Simulation summary

Within r²SCAN, a silicon dopant on a niobium site in cubic NbC (site fraction 1/16) is found to have a unit-cell edge length a of 4.463 Å, a mean dopant-site bond length (CN = 6) of 2.108 Å and an atomic volume change ΔΩ/Ω_0 of -1.168 %.
Neutral silver on the gold site (next to 3 Ag, 4 Au and 5 Zn) in Au5Ag4Zn4 (space group No. 2) (supercell size: 26 atoms, reference: pure elements) was studied in GGA-PBEsol, where its E_form equals 0.21 eV.
Neutral scandium on the zinc site in Sc5Pd4Zn (space group No. 123) (supercell size: 40 atoms) was studied in SOGGA, where its near-Fermi-level density of states (DOS, window half-width ≈ 0.4 eV) equals 0.872 states/eV per atom.
Within DFT-LDA, the (111) surface of Se (space group Pm-3m) (12.9 Å film) is found to have a work function Φ of 5.18 eV. Experiment gives Se (grey, P3121) a work function of 5.9 eV.
Within HSE, the (11-20) facet of SrMgAu2Ge2 (space group No. 164) (d_slab = 11.1 Å) is found to have a calculated band-gap energy of 0.00 eV.
A neutral nitrogen monovacancy (site 4 of 4) in Ta3Nb2CN4 (space group No. 156) (supercell size: 40 atoms, reference: pure elements) was studied in r²SCAN, where its E_form equals 4.30 eV.
Within BEEF-vdW, a lead dopant on a tin site in TaSn2 (space group No. 153) (site fraction 1/18) (remark: doubtful: it includes the strain energy of another functional's geometry) is found to have a ΔE_sub of 0.90 eV.
Br substituting for Te in 1T-SiTe2 (space group P-3m1) (1 in 18) was studied in r²SCAN+rVV10 (remark: doubtful: it includes the strain energy of another functional's geometry), where its ΔE_sub equals -1.19 eV.